Computed values

Ba₂Cl₂Te in P-3m1 / r2SCAN meta-GGA / bulk modulus: 31 GPa
Fe₃GaTa₂ in P6₃/mmc / r2SCAN meta-GGA / bulk modulus: 188 GPa
strontium metaniobate (SrNb₂O₆) in C2/c / r2SCAN meta-GGA / bulk modulus: 112 GPa
sodium peroxide (Na₂O₂) in P-62m / r2SCAN meta-GGA / bulk modulus: 57 GPa
Cr₃F₁₉Sr₅ in P1 / r2SCAN meta-GGA / bulk modulus: 55 GPa
CoSc₂Zr in Pnma / r2SCAN meta-GGA / bulk modulus: 84 GPa
strontium yttrium oxide (SrY₂O₄) in Pnma / r2SCAN meta-GGA / bulk modulus: 121 GPa
chloroform (CHCl₃) in Pnma / r²SCAN+rVV10 / bulk modulus: 10 GPa
Al₂Fe₃Si₄ in Cmcm / r2SCAN meta-GGA / bulk modulus: 191 GPa
Hf2NiAl8 in P4/mmm / r2SCAN meta-GGA / bulk modulus: 117 GPa
Ag₂MgSiTe₄ in I-42m / r²SCAN+rVV10 / bulk modulus: 46 GPa
antifluorite dipotassium oxide / r2SCAN meta-GGA / bulk modulus: 33 GPa